DFT results

compound, space group, case, functional, remark, E_vac − E_F [eV], expt.
Ti6CBi2(101), I4/mmm, 19.4 Å film, r2SCAN meta-GGA, -, 3.9, -
NbMo4Cr(110), P4/mmm, 8.8 Å film, DFT (PBEsol), -, 4.7, -
SrPtAl2Si(100), I4mm, 10.5 Å film, SCAN+rVV10, -, 4.0, -
TaNb2Co9, -, "film, in (0001) orientation,, about 12 Å thick (on the ordered crystal's own axes), with Pt for the outermost Co", SCAN+rVV10, doubtful, 5.6, -
PdPtAs4(001), P2_1/c, 9.0 Å film, DFT (PBEsol), -, 5.0, -
AuAg4, -, "(110) film, about 9 Å thick ({210} on the underlying cubic axes), with Cu for the outermost Ag", DFT (PBEsol), doubtful, 4.5, -
Cs5CuAs2(10-10), R-3m, 5.3 Å film, DFT (PBEsol), -, 1.5, -
Ir3CuAl4(110), P4/mmm, 10.5 Å film, BEEF-vdW, -, 5.1, -
Ti4Mo(100), P2_1/m, 8.9 Å film, vdW-DF-cx, -, 3.2, -
hexagonal close-packed Ba(10-10), -, 7.5 Å film, TM, -, 2.5, "Ba (phase not stated): work function 2.52 eV (approximate, surface-state dependent, photoelectric effect)"
Ti4Ru5Sn(110), P4/mmm, 8.7 Å film, vdW-DF-cx, -, 4.2, -
BaAgCuSb2(100), P4/nmm, 4.7 Å film, HISS, -, 3.9, -
LuAu4(101), I4/m, 10.5 Å film, BEEF-vdW, -, 5.0, -
Ti5AlPb2(101), I4/mcm, 4.6 Å film, WC, -, 3.7, -
V5Ir(100), Cmmm, 6.4 Å film, HSE06 hybrid DFT, -, 4.9, -
ZrCd(100), P4/nmm, 9.2 Å film, r2SCAN+SOC, -, 3.5, -